DFT results

HgMg3O4 (space group Cmmm), -0.75% (100) biaxial strain by PBE → volume 11 Å³/atom
IrTiO4 (space group Cmmm) by PBEsol → density of states within about 0.2 eV of the Fermi level 0.368 states/eV per atom, shear modulus (Hill average) 99.90 GPa, Young's modulus (Hill average) 265.8 GPa, Poisson's ratio (Hill average) 0.330, longitudinal speed of sound in a polycrystal 7.019 km/s, transverse speed of sound in a polycrystal 3.532 km/s
BiSbTe3, free-standing 2D crystal, isotropic in-plane strain of +3.2% by HSE06@PBE → electron affinity 4.6 eV
Ti3GeO8 (space group Cm), +3% biaxial strain in the (100) plane, other dimensions held by GFN1-xTB (tight binding) (remark: doubtful: it relaxed to a cell whose proportions differ from the given one's by over 8%) → hole mass (harmonic mean over directions) 1.076 m_e, energy relative to the unstrained cell 16.98 meV/atom, mean in-plane stress, positive in tension 8.121 GPa
AlInPAs (space group R3m), +2% (0001) biaxial strain by PBEsol → theoretical smallest direct gap 0.697 eV
Cd4SSeTe2 (space group Pm) by PBEsol (remark: doubtful: the gap is so narrow that the bands may be crossed or inverted) → theoretical band gap 0.1 eV
Ta2LaLiO7 (space group I-4m2) by PBEsol → hole mass (harmonic mean over directions) 1.477 m_e
ScZn2CuS4 (space group I-42m) by PW91 → electron effective mass 0.74 m_e
L1₁-ordered CuPt, -0.5% (0001) biaxial strain by PBE → mean Fermi velocity 7.454 10⁵ m/s, energy relative to the unstrained cell 0.923 meV/atom, mean in-plane stress, positive in tension -1.948 GPa
Cu2Ru2AsSb (space group P4mm) by PBE → density of states within about 0.2 eV of the Fermi level 0.394 states/eV per atom
Ga2PAs (space group Pm), Pm site ordering, fraction of unlike pairs = 56% by GW (G0W0 from PBE) → theoretical band gap 1.7 eV [experiment: GaP0.5As0.5 (alloy, F-43m): band gap = 2.05 eV]
PdCo3 (space group Pmmm) by PBE (remark: doubtful: it includes the strain energy of another functional's geometry) → formation energy 0.1 eV/atom
L12 TiPt3 (space group Pm-3m), -2.4% biaxial strain in the (001) plane by LDA → density of states within about 0.2 eV of the Fermi level 0.416 states/eV per atom, mean Fermi velocity 2.776 10⁵ m/s
LaPb3 (space group Pm-3m), on the lattice of LaSn3 by PBEsol (remark: doubtful) → mean Fermi velocity 5.673 10⁵ m/s
B2 NiAl (space group Pm-3m), +1.6% biaxial strain in the (110) plane by r2SCAN (remark: without LO-TO splitting) → highest zone-center phonon 316 cm-1
In2Ga2PAs3 (space group R3m) by PBE → formation energy -0.3 eV/atom